Simulation summary

1. PdPt2NiSi4 (space group Pm), at 2 GPa: LDA mean density of states in a window of roughly ±0.2 eV centred on EF 0.263 states/eV per atom
2. RbLaTiNbO6 (space group F-43m), on the lattice of KLaTiNbO6: r²SCAN mean density of states in a window of roughly ±0.2 eV centred on EF 0.209 states/eV per atom
3. Ba2FeVO6 (space group Pmm2), -2.4% uniaxial strain along [100], other dimensions held: LDA mean density of states in a window of roughly ±0.2 eV centred on EF 0.257 states/eV per atom, DOS spin polarization near EF -43.27 %, largest on-site spin moment 3.115 μ_B
4. Ni2GeSi (space group P21/m): PBEsol mean density of states in a window of roughly ±0.2 eV centred on EF 0.290 states/eV per atom
5. ZnPbPAs (space group R3m): PBE mean density of states in a window of roughly ±0.2 eV centred on EF 0.187 states/eV per atom, avg. Fermi velocity vF 4.654 10⁵ m/s
6. BaSnO2S (space group P4/mmm), at 4 GPa: r²SCAN (remark: doubtful) mean density of states in a window of roughly ±0.2 eV centred on EF 0.043 states/eV per atom
7. orthorhombic platinum silicide, +3% biaxial strain in the (001) plane, other dimensions held: PBE mean density of states in a window of roughly ±0.2 eV centred on EF 0.257 states/eV per atom, mean in-plane stress σ∥ (positive = tensile) 9.311 GPa
8. AuBiH4 (space group Cmmm), at 1.5 GPa: r²SCAN+D4 mean density of states in a window of roughly ±0.2 eV centred on EF 0.241 states/eV per atom
9. CoAg2Cu (space group Pmm2), +3% biaxial strain in the (001) plane: PBE mean density of states in a window of roughly ±0.2 eV centred on EF 0.995 states/eV per atom, DOS spin polarization near EF -71.15 %, largest on-site spin moment 1.716 μ_B
10. TaVCrC (space group P-3m1), at 3 GPa: LAK mean density of states in a window of roughly ±0.2 eV centred on EF 0.535 states/eV per atom
11. Bi2RuFeO6 (space group R3), -0.8% uniaxial strain along [0001]: PBE (remark: doubtful) mean density of states in a window of roughly ±0.2 eV centred on EF 0.729 states/eV per atom, DOS spin polarization near EF 27.88 %, total energy per atom referenced to zero strain -3.281 meV per atom
12. tungsten mononitride (space group I4/mmm): PBEsol mean density of states in a window of roughly ±0.2 eV centred on EF 0.396 states/eV per atom
13. Ag5NiSn2 (space group Pmm2), +2.4% uniaxial strain along [001], other dimensions held: PW91 mean density of states in a window of roughly ±0.2 eV centred on EF 0.334 states/eV per atom
14. rock-salt niobium nitride, on the lattice of ZrN: r²SCAN mean density of states in a window of roughly ±0.2 eV centred on EF 0.526 states/eV per atom, avg. Fermi velocity vF 7.743 10⁵ m/s
15. CoCuPt (space group P63/mmc), on the lattice of CoCuIn: PW91 mean density of states in a window of roughly ±0.2 eV centred on EF 1.335 states/eV per atom, DOS spin polarization near EF -72.41 %, largest on-site spin moment 1.991 μ_B
16. SrTi2SnS6 (space group P4/mmm): PBEsol mean density of states in a window of roughly ±0.2 eV centred on EF 0.290 states/eV per atom